## Sb_Si substitutional defect at the coincidence-site-lattice interface of Si-terminated CoSi₂(111) and Ti(0001), one solute atom per 0.86 nm², matched at 7:12 surface cells, rotated by 10.9°, Ti strained by -2.2% and -2.2%
PBEsol results
remark: not checked against measurements; an idealized interface, with no sites tried inside the Ti; the partner has distorted; the interface was relaxed in a higher electronic state
E_seg,min (from a substitutional site in bulk CoSi₂, negative if bound): -0.72 eV

## Al-for-Si substitution at the fluorite CoSi₂ Σ3 (112)[1-10] STGB, substituting for Si 2.1 Å from the boundary plane, one solute atom per 1.04 nm²
r2SCAN results
remark: not checked against measurements
segregation energy relative to a substitutional site in bulk CoSi₂ (negative = favorable segregation): -0.30 eV